Computed values

Formula, Space group, Method, Remark, Result
Ti₂ON₂, "P1, #1", r²SCAN, -, electron effective mass 0.99 m₀
Y₅Rh₆In, "Immm, #71", r²SCAN, -, Y 4d electron count per atom (filled states) 2.0; occupied Y 4d band center relative to the Fermi level -2.72 eV; Rh 4d electron count per atom (filled states) 8.4; occupied Rh 4d band center relative to the Fermi level -2.54 eV; In 5s electron count per atom (filled states) 1.1; occupied In 5s band center relative to the Fermi level -6.54 eV
Hf₂ON₂, "P1, #1", r2SCAN with spin–orbit coupling, -, energy separation of the spin-split valence bands 29 meV; CB spin splitting 0.00 meV; conduction-band spin-splitting coefficient α 0.06 eV Å
V2O3F3, P1, r2SCAN+U, -, m_e* (DOS) 4.2 m₀; CB effective density of states at room temperature 2.1e+20 per cm³; energy separation to the next conduction band of the same spin 0.09 eV; m_h* 48 m₀; valence band DOS mass 24 m₀; N_v at room temperature 2.9e+21 per cm³
Pt3AgAu2, P-3m1, r²SCAN, -, mean Bader basin volume V_Bader of Pt 16.8 Å^3; mean Bader basin volume V_Bader of Ag 14.7 Å^3; mean Bader basin volume V_Bader of Au 16.0 Å^3
MgRuPtAl, "F4̄3m, #216", r²SCAN, -, heat of formation -0.7 eV/atom
Cs₄CaNp₃O₁₂, "Im3̄m, #229", r²SCAN, -, electron effective mass 3.40 m₀
NiCr₃(PO₄)₄, "Pm, #6", r2SCAN+U, -, heat of formation -2.3 eV/atom
K₂Cl₃F₆, "P1̄, #2", r²SCAN, -, closest Cl–F contact distance 1.81 Å; closest K–F contact distance 2.67 Å
CsTi(SO₄)₂, "P1̄, #2", r2SCAN+U, -, average partial charge on cesium by Bader partitioning 0.93 e; average partial charge on titanium by Bader partitioning 2.19 e; average partial charge on sulfur by Bader partitioning 4.11 e; average partial charge on oxygen by Bader partitioning -1.42 e
CuAu-ordered InAlAs₂, "P4̄m2, #115", r2SCAN+rVV10, -, average partial charge on indium by Bader partitioning 0.83 e; average partial charge on aluminum by Bader partitioning 2.07 e; average partial charge on arsenic by Bader partitioning -1.45 e
Ru₃PdAl₄, "Pmmm, #47", r²SCAN, -, closest Ru–Al contact distance 2.53 Å; closest Pd–Al contact distance 2.59 Å
Ag₃ZnSn, "P2₁/m, #11", r²SCAN, "metallic, and in good metals electrons carry most of the heat", Pugh's ratio B/G 3.33; P-wave velocity V_P 3.58 km s⁻¹; transverse speed of sound 1.66 km s⁻¹; mean sound velocity v_m 1.87 km s⁻¹; Debye temperature 209 K; amorphous limit of the lattice thermal conductivity 0.54 W/mK
Cs₂Th(AsO₄)₂, "I4₁/amd, #141", r²SCAN, -, Cs-site V_zz 18.4 ×10²¹ V/m²; EFG asymmetry parameter η at the Cs site 0.91; Cs NQCC (absolute value) 1.53 MHz; max. NQR freq. (Cs) 0.298 MHz; Th-site V_zz 7.28 ×10²¹ V/m²; EFG asymmetry parameter η at the Th site 0.00
MgVCo₂, "P4/mmm, #123", r²SCAN, -, imaginary part of the interband dielectric function at 0.5 eV 21; imaginary part of the interband dielectric function at 0.75 eV 26; imaginary part of the interband dielectric function at 1 eV 25; imaginary part of the interband dielectric function at 1.25 eV 23; imaginary part of the interband dielectric function at 1.5 eV 29; imaginary part of the interband dielectric function at 2 eV 33
Mg₃CdO₄, "Pmmm, #47", r²SCAN, -, bulk modulus B 160 GPa